We ran PET-OMat corrected by r²SCAN, by classical dynamics on NaCrTiO<sub>4</sub> (P2<sub>1</sub>/m) and found that its log₁₀ D*(Na) (value or upper bound, 600 K, 2% Na vacancies, MD with a DFT-corrected MLIP) is -5.65 cm²/s and its base-10 logarithm of the partial ionic conductivity of sodium at 600 K with 2% of Na sites unoccupied (value or upper bound) is -0.89 log₁₀ of S/cm.